First-principles data

P at the Σ5 (310)[001] symmetric tilt grain boundary in fcc Cu (one solute atom per 0.81 nm²) was studied in DFT-r2SCAN (remark: this method missed its lab check), where its min E$_{seg}$ vs. substitutional solute in bulk Cu (E$_{seg}$ < 0: segregation favored) equals -0.76 eV.